Compound  Space group  Method  Theoretical minimum direct energy gap [eV]
NaHClBr  Cm  mTASK  7.899